First-principles data

B_Si + H near the HfO2/Si(001) interface, 8.6 Å beneath the top (001) surface of Si in contact with HfO2, interface 1 | HSE06 hybrid DFT (remark: one site in one model; not checked against measurements) | E_b (positive if bound) vs. H_i at a depth of 7.9 Å in Si, at E_F = E_v(Si): 0.91 eV | E_bind w.r.t. interstitial H lying 7.9 Å into the Si (mid-gap Fermi energy in Si, positive for exothermic binding): 0.91 eV | BE vs. interstitial H at depth 7.9 Å in Si (E_F at Si CB edge, positive = bound): 0.26 eV